Calculations on the (101) surface of Co5Ga4Al [P4/mmm] (8.3 Å film) with DFT-HSE06 (remark: doubtful) yield a work function Φ of 4.22 eV.

With rev-vdW-DF2, we obtain for the (11-20) BaAgZn2 surface [R-3m, No. 166] (9.0 Å thick film) a work function Φ of 3.08 eV.

With DFT-PBEsol, we obtain for a (0001) film of Pd3Cu (around 9 angstroms thick, outermost copper swapped out for zinc) a work function Φ of 5.10 eV.

Calculations on a (110) film of W2PtPd3 (about 9 Å thick (on the ordered crystal's own axes), with Ag for the outermost Pd) with DFT-HSE06 yield a work function Φ of 4.97 eV.

Calculations on the (0001) Ca3WN3 surface [P63/m, No. 176] (5.0 Å thick film) with N12 yield a work function Φ of 2.50 eV.

With TM, we obtain for the (110) Ti3S surface [Cmcm, No. 63] (9.4 Å thick film) a work function Φ of 3.39 eV.

Calculations on the (100) surface of SrHfPt [P4/nmm] (4.7 Å film) with DFT-PBEsol yield a work function Φ of 2.50 eV.

Calculations on the (110) ScZrP2 surface [P4/mmm, No. 123] (7.9 Å thick film) with LDA+SOC yield a work function Φ of 3.99 eV.

With DFT-HSE06, we obtain for a (001) film of ScIrAl2 (roughly 14 angstroms thick, using the ordered phase's crystallographic axes, outermost aluminum atoms replaced by silicon) a work function Φ of 4.62 eV.

Calculations on a sheet of Co2NiTe6 [P-31m, No. 162] (2-layer stack) with DFT-r2SCAN yield a work function Φ of 4.88 eV.

With DFT-HSE06, we obtain for the (110) Ti3MoNi2 surface [P4/mmm, No. 123] (4.4 Å thick film) a work function Φ of 4.18 eV.

With DFT-PBEsol, we obtain for the (110) Fe2Ir surface [C2/m, No. 12] (7.9 Å thick film) a work function Φ of 4.52 eV.